Calculated properties

Formula	Symmetry	Case	Method	Remark	Result
elementary step CH3CH2OH* → CH2CH2OH* + H* on CH2CHCH2-covered Mo(110) with 2.7 preadsorbed CH2CHCH2 per nm²	-	lateral cell area: 1.12 nm²	r2SCAN+rVV10//rev-vdW-DF2	not checked against measurements	reaction energy (each species adsorbed separately) -0.51 eV
short-circuited RuO2(100)/Hf0.5Zr0.5O2(001)/RuO2(100) capacitor with a polar Pca2_1 film and O-terminated electrodes	-	8 cation planes thick, ordered alloy, rutile RuO2 strained to fit the film, abrupt single-domain model, polarization counted from cubic fluorite, with 1/2 O removed and 1/2 N added for each outermost cation at its top interface, polarized away from the top interface, at the interface that the polarization points away from	r2SCAN+rVV10	not checked against measurements; an electrode reconstructed	areal density of N-N bonds 1.3 per nm²; shortest length of N-N bonds 1.22 Å; mean length of N-N bonds 1.22 Å
amorphous indium gallium oxide with an atomic In:Ga ratio of 1:2	-	metal with a share of the trapped electrons at an O vacancy holding one H (charge -1; with two electrons trapped on metals)	LAK on r2SCAN geometries	such values missed their lab check, which had only other elements; a learned potential made the glass; some sites may ionize in a larger cell; some sites aren't minima in HSE06; some sites include a lasting rearrangement of the glass; most sites are probably less stable than at charge +1	size of the quadrupole coupling C_Q of ¹¹⁵In (mean over 28 sites where that is In) 305 MHz; size of the quadrupole coupling C_Q of ¹¹⁵In (lowest of 28 sites where that is In) 136 MHz; size of the quadrupole coupling C_Q of ¹¹⁵In (highest of 28 sites where that is In) 496 MHz; scatter (1σ) of the size of the quadrupole coupling C_Q of ¹¹⁵In (over 28 sites where that is In) 96 MHz; size of the quadrupole coupling C_Q of ¹¹⁵In (mean over the 5 sites where it's bonded to 3 O) 407 MHz; size of the quadrupole coupling C_Q of ¹¹⁵In (mean over the 13 sites where it's bonded to 4 O) 286 MHz
WSe2 6-layer with stacking sequence AbA/BcB/AbA/CaC/AbA/BcB	-	stacking sequence read from the bottom up, capital letters denote anions	DFT (LDA)	not checked against measurements	lattice constant (fixed at the lone layer's) 3.252 Å; electrostatic potential step (vacuum above minus below) -68.3 mV; out-of-plane 2D polarization (positive upward) -0.605 pC/m
amorphous Ga-Zn oxide (Ga:Zn = 1:1)	-	Zn atom (bonded to 4 O; 3.33 Å from the defect) at interstitial H (charge -1; as a hydroxyl; nearest metals Zn at 2.3 Å, Zn at 2.4 Å, Ga at 2.6 Å, Zn at 2.9 Å and Ga at 2.9 Å)	LAK on r2SCAN geometries	such values missed their lab check; a learned potential made the glass; metals trap two of the electrons; includes a lasting rearrangement of the glass	quadrupole coupling C_Q of ⁶⁷Zn 37.2 MHz
quartz (silicon(IV) oxide)	P3_221	nitrogen incorporated on the oxygen sublattice paired with interstitial sodium, charge -1, spin 1/2, about C1 symmetry, nucleus: O with 2 Si at 1.60 to 1.66 Å, 1.66 Å from the atom with the most spin	PBEsol on HSE06 geometries	this charge is never the stable one	isotropic ¹⁷O hyperfine coupling a -33.8 MHz; axial ¹⁷O hyperfine coupling b (A∥ = a + 2b) -3.87 MHz; quadrupole coupling eQVzz/h of ¹⁷O -5.15 MHz; net spin on the atom (in its Voronoi cell) 0.033 electrons
amorphous In-Zn oxide (In:Zn = 2:1)	-	O atom (bonded to 3 In at 2.08 to 2.14 Å), defect-free, quenched sample 4	DFT (r2SCAN)	such values missed their lab check; a learned potential made the glass	quadrupole coupling C_Q of ¹⁷O 5.46 MHz; field-gradient asymmetry η 0.70
Al(CH3)F2 on Rh(100)	-	-	detailed balance with unit sticking on r2SCAN+rVV10//rev-vdW-DF2	the same calculation in rev-vdW-DF2 missed its lab check on binding energies; some starts fell apart, so it may be short-lived	log10 of the desorption rate constant in s⁻¹ (200 °C) -0.2; log10 of the desorption rate constant in s⁻¹ (300 °C) 2.6; log10 of the desorption rate constant in s⁻¹ (400 °C) 4.6